DFT results

body-centered cubic V, biaxially strained by +0.75% in the (110) plane; DFT (r2SCAN) (remark: doubtful); λ_e-ph 1.889; electron mean free path λ (300 K) 1.339 nm; vs measured: unstrained V (bcc, Im-3m): electron–phonon coupling constant = 0.6
Nb-W compound NbW (Cmme, orthorhombic); DFT (PBEsol); λ_e-ph 0.327; electron mean free path λ (300 K) 12.13 nm
BaSi (barium silicide) (Cmcm, orthorhombic); DFT (PBEsol) (remark: doubtful); λ_e-ph 0.211; electron mean free path λ (300 K) 8.464 nm
L12 ScAl3; DFT (r2SCAN); λ_e-ph 0.201; electron mean free path λ (300 K) 22.72 nm
L21-TiNi2Al; DFT (r2SCAN); λ_e-ph 0.680; electron mean free path λ (300 K) 2.361 nm
L12 Pt3Zn (Pm-3m); DFT (PBEsol); λ_e-ph 0.499; electron mean free path λ (300 K) 6.064 nm
B2 ScAg; DFT (PBEsol); λ_e-ph 0.386; electron mean free path λ (300 K) 4.931 nm
B2 AuZn (Pm-3m, cubic), at p = 10 GPa; DFT (r2SCAN); λ_e-ph 0.456; electron mean free path λ (300 K) 14.56 nm